Crystal; Symmetry; System; Functional; Remark; ⁸⁹Y isotropic hyperfine coupling constant [MHz]; Anisotropic ⁸⁹Y hyperfine parameter b (A∥ = a + 2b) [MHz]
cubic Y2O3; Ia-3; Hf on Y's site next to interstitial H, charge +1, spin 1/2, on the Y site with 6 O at a mean 2.28 Å, about C1 symmetry, nucleus: Y with 6 O at 2.26 to 2.33 Å and 1 H at 2.41 Å, 2.41 Å from the atom with the most spin; DFT-HSE06; "this charge is never the stable one; the isotropic part lacks core polarization"; 8.86; -0.18